Task: estimate the r2SCAN molecular dynamics result for the recoil ejection of Hf from the surface of initially bare amorphous HfO2, then modified (O replaced by 2 F: 0.8 per nm²) (kick along the outward normal to the Hf atom, which has 5 Hf-O and 1 Hf-F bonds to the surface and lies 1.08 Å below the highest atom, 1.19 nm² cell at 0 K, one trajectory after a recoil of 19.77 eV, the departing fragment being the kicked atoms with any ligands that hung on them, less any that have broken away) (remark: a learned potential made the glass).
Answer: departing fragment's kinetic energy normal to the surface at 12.97 fs 17.34 eV, departing fragment's kinetic energy normal to the surface at 23.71 fs 14.62 eV, departing fragment's kinetic energy normal to the surface at 37.94 fs 11.57 eV, departing fragment's kinetic energy normal to the surface at 51.05 fs 10.14 eV, departing fragment's kinetic energy normal to the surface at 67.38 fs 9.31 eV and departing fragment's kinetic energy normal to the surface at 84.94 fs 5.05 eV